Computed values

- 4H-CSi, Hg on the Si site (HgSi), 4H polytype, charge +1, spin 3/2, on the hexagonal site of Si, about C3v symmetry, nucleus: C with 3 Si at 1.86 Å and 1 Hg at 2.19 Å, with the most spin, mean of 4 alike: r²SCAN on HSE06 geometries net spin within the atom's Voronoi cell 0.420 electrons
- baddeleyite-type HfO2, complex of a Cu interstitial and La on the Hf site (Cu_{i}–La_{Hf}), charge -1, spin 1/2, about C1 symmetry, nucleus: Cu with 3 O at 1.94 to 2.23 Å and 4 Hf at 2.59 to 2.77 Å, part of the defect and with the most spin: HSE06 hybrid DFT (remark: this charge is never the stable one) net spin within the atom's Voronoi cell 0.268 electrons, atomic s spin population ρs (PAW sphere) 0.069 electrons, p-orbital spin population in the atom's PAW sphere 0.030 electrons, d-orbital spin population in the atom's PAW sphere 0.031 electrons